Formula, Symmetry, Case, Functional, Mean Pt 4f7/2 binding energy with a core hole [eV], Range of the Pt 4f7/2 binding energies over the sites [eV]
Pt5Sn2Bi4, R-3m, element: Pt, "r2SCAN, with a core hole", 71.78, 0.48
RbPt3Bi2, I4/mmm, element: Pt, "r2SCAN, with a core hole", 71.01, 0.69